First-principles data

| crystal | space group | system | theory | remark | result | expt. |
|---|---|---|---|---|---|---|
| Si<sub>2</sub>CO<sub>6</sub> | C222, no. 21 | - | DFT-PBE | - | lowest Γ-point phonon frequency excluding acoustic modes (imaginary reported as negative) -141.1 cm^-1; mean high-frequency relative permittivity 2.571 | - |
| AlSc<sub>4</sub>N<sub>5</sub> | C2/m, no. 12 | +1.5% (010) biaxial strain | DFT-PBE | - | unit-cell parameter a 10.56 Å; cell parameter along the b axis 3.119 Å; c-axis lattice parameter 7.808 Å; crystal density 4.094 g/cm³; mean NN distance 2.202 Å; minimum first-shell distance around Al 2.153 Å | - |
| MoS<sub>2</sub> | - | freestanding sheet, ε<sub>biax</sub> = +3% in plane | DFT-PBE | - | electron affinity 4.7 eV | - |
| AlGa<sub>5</sub>In<sub>2</sub>P<sub>8</sub> | P3m1, no. 156 | +1% uniaxial deformation along [1-100] | PET-OMAD-S (machine-learned potential) | - | E<sub>strained</sub> − E<sub>unstrained</sub> 0.679 meV/atom; stress along the uniaxial loading direction (positive for tension) 1.022 GPa | - |
| NbTaLi<sub>2</sub>O<sub>6</sub> | C2, no. 5 | - | MS2 | - | calculated E<sub>g</sub>^dir 4.205 eV | - |
| PbPtSi | F-43m, no. 216 | - | rVV10 | - | near-Fermi-level density of states (DOS, window half-width ≈ 0.2 eV) 0.433 states/eV per atom; average Fermi velocity 7.997 10⁵ m/s | - |
| W<sub>3</sub>TeO<sub>12</sub> | Pmmm, no. 47 | - | DFT-PBE | doubtful | average electron effective mass 1.16 m_0 | - |
| MoW<sub>2</sub>Ta | P2/m, no. 10 | +1.5% (001) biaxial strain | DFT-PBEsol | - | unit-cell parameter a 2.798 Å; cell parameter along the b axis 4.560 Å; c-axis lattice parameter 5.191 Å; crystal density 16.44 g/cm³; mean NN distance 2.709 Å; minimum first-shell distance around Mo 2.711 Å | - |
| Mo<sub>2</sub>W<sub>2</sub>S<sub>5</sub>Se<sub>3</sub> | P3m1, no. 156 | +1.2% (0001) biaxial strain | GFN1-xTB (tight binding) | doubtful: it relaxed to a cell whose proportions differ from the given one's by over 8% | mean atomic volume 18 Å³/atom | - |
| Ga2NCl | P-6m2 | at 2 GPa | rev-vdW-DF2 | - | mean atomic volume 19 Å³/atom | - |
| Al<sub>4</sub>PAs<sub>2</sub>Sb | Pm, no. 6 | -2.25% (010) biaxial strain | PET-OMAD-S (machine-learned potential) | - | E<sub>strained</sub> − E<sub>unstrained</sub> 9.424 meV/atom; average in-plane stress (tensile positive) -2.827 GPa | - |
| cubic BP | - | - | DFT-PBE | - | mean high-frequency relative permittivity 9.194; polarization-averaged long-wavelength refractive index 3.032; linear birefringence (e-ray index minus o-ray index) 0.000 | electronic permittivity = 8.6 (zincblende), refractive index = 3.1 (zincblende, 300 K) |
| PdPt<sub>2</sub>Si | Pmc2<sub>1</sub>, no. 26 | - | DFT-PBEsol | - | mean atomic volume 15 Å³/atom | - |
| ZnMgO<sub>2</sub> | R-3m, no. 166 | +0.75% (0001) biaxial strain | DFT-PBE | - | average electron effective mass 0.26 m_0 | - |
| In2TeSe | P63mc | - | rev-vdW-DF2 | - | enthalpy of formation -0.4 eV/atom | - |
| B<sub>2</sub>NP | Amm2, no. 38 | pressurized to 3 GPa | rVV10 | - | mean atomic volume 12 Å³/atom | - |